Relaxed structures from a DFT study of an ordered monolayer of the amine C12H27N (R-NH2 → RNH2*, R = dodecyl) on bare RuO2(110)

They can include metastable forms, forms that only their symmetry keeps from distorting, and reference structures, such as a clean host or a free molecule. Many lattices were held, and may come from another functional. Learned potentials proposed many of the starting structures, and made any amorphous part.

A slab (12 C, 27 H, 1 N, 24 O and 12 Ru atoms), relaxed in rev-vdW-DF2 with the first 12 atoms held:
76
Lattice="5.1393 -3.4846 0 3.544 5.2269 0 0 0 48" pbc="T T F"
O 2.57 -1.742 1
O 0 0 1
Ru 3.855 -2.614 2.229
O 4.937 -1.017 2.229
Ru 1.285 -0.871 2.229
O 2.367 0.725 2.229
Ru 4.342 0.871 2.229
O 6.316 1.017 2.229
Ru 1.772 2.613 2.229
O 3.747 2.759 2.229
O 2.57 -1.742 3.457
O 0 0 3.457
O 6.919 -0.858 4.124
O 4.351 0.884 4.132
Ru 5.64 0.003 5.346
Ru 3.054 1.757 5.345
Ru 2.578 -1.731 5.43
O 4.546 -1.593 5.38
Ru 0.009 0.01 5.413
O 1.979 0.148 5.377
O 6.719 1.614 5.412
O 4.153 3.353 5.409
O 4.337 0.875 6.561
O 1.772 2.608 6.585
O 2.606 -1.684 7.387
O 0.042 0.047 7.353
Ru 4.386 0.908 8.447
O 6.347 1.054 8.519
Ru 1.81 2.664 8.518
O 4.984 -0.965 8.618
O 2.42 0.789 8.646
O 3.78 2.782 8.552
Ru 3.913 -2.585 8.658
Ru 1.296 -0.808 8.672
O 2.598 -1.713 9.747
O 3.533 5.208 9.925
H 4.935 0.97 10.593
N 1.983 2.847 10.644
H 7.625 0.269 10.755
H 2.649 2.112 10.908
H 5.313 -1.576 11.133
C 5.923 -0.745 11.517
C 5.117 0.545 11.613
H 4.577 3.293 11.734
H 4.121 0.285 12.018
H 6.681 2.011 11.984
H 6.255 -1.013 12.537
C 5.756 1.642 12.465
C 4.806 2.813 12.703
H 0.412 0.172 13.015
H 3.851 2.423 13.115
H 2.706 -0.891 13.206
H 6.052 1.2 13.438
C 5.349 3.876 13.655
C 0.775 -0.264 13.965
H 4.94 -1.184 14.32
H 2.167 1.339 14.382
H 3.433 4.496 14.44
H 5.684 3.403 14.598
C 1.307 0.842 14.875
C 5.397 -1.592 15.242
H 6.812 0.012 15.55
H 4.517 1.046 15.455
H 4.569 -2.081 15.79
H 1.715 0.395 15.802
C 5.955 -0.445 16.083
C 4.929 0.642 16.401
H 4.088 3.318 16.583
H 6.374 2.218 16.692
H 4.07 0.196 16.938
H 6.369 -0.849 17.026
C 5.506 1.791 17.229
C 4.49 2.895 17.519
H 3.636 2.506 18.097
H 4.938 3.72 18.095
H 5.906 1.391 18.18

A slab (12 C, 27 H, 1 N, 24 O and 12 Ru atoms), relaxed in rev-vdW-DF2 with the first 12 atoms held:
76
Lattice="0.9744 6.9692 0 -5.1393 3.4846 0 0 0 48" pbc="T T F"
O 0 0 1
O -2.569 1.742 1
Ru -1.285 0.871 2.229
O -0.202 2.467 2.229
Ru -3.854 2.613 2.229
O -2.772 4.21 2.229
Ru -0.797 4.356 2.229
Ru -3.367 6.098 2.229
O -1.393 6.244 2.229
O -3.962 7.986 2.229
O 0 0 3.457
O -2.569 1.742 3.457
O -0.797 4.356 4.131
O -3.368 6.093 4.123
Ru -2.094 5.232 5.346
Ru -4.64 6.961 5.344
Ru -2.569 1.744 5.433
O -0.601 1.881 5.396
O -3.172 3.622 5.398
O -1.001 6.831 5.392
Ru 0.971 6.966 5.411
O -3.562 8.569 5.391
O -0.794 4.349 6.547
O -3.37 6.099 6.596
O 0.962 6.961 7.35
O -1.603 8.702 7.384
Ru -0.815 4.337 8.419
Ru -3.361 6.092 8.543
O -0.196 2.476 8.607
O -2.778 4.212 8.552
O -1.387 6.204 8.585
O -4.005 7.974 8.609
Ru -0.292 7.813 8.67
Ru -2.921 9.596 8.664
O -1.633 8.669 9.745
O -5.117 3.525 9.918
H -1.601 3.928 10.595
N -3.342 6.212 10.696
H -3.537 7.211 10.849
H -4.167 5.669 10.993
H -1.277 6.33 11.131
C -2.168 5.819 11.529
H -2.987 3.821 11.644
C -1.994 4.307 11.565
H -0.888 1.836 11.753
H -0.05 4.168 12.52
H -2.331 6.193 12.558
C -1.082 3.796 12.677
C -1.095 2.267 12.752
H -4.083 10.204 12.83
H -2.126 1.934 12.985
H -1.403 4.219 13.649
H -4.237 5.508 13.561
C -0.154 0.155 13.835
C -0.129 1.683 13.781
H -3.115 8.077 13.985
H -0.209 6.785 14.066
H -3.298 3.403 14.639
H -0.363 2.091 14.785
C -4.327 3.067 14.873
C -3.375 8.512 14.972
H -2.226 5.99 15.161
H -4.405 8.171 15.189
H -1.391 8.297 15.811
H -4.562 3.499 15.866
C -2.423 7.961 16.035
C -2.444 6.437 16.151
H -1.251 3.897 16.305
H -3.466 6.101 16.413
H -0.431 6.23 16.906
H -2.678 8.405 17.017
C -1.448 5.89 17.176
C -1.471 4.365 17.28
H -2.463 4.003 17.599
H -0.728 3.995 18.004
H -1.665 6.334 18.165
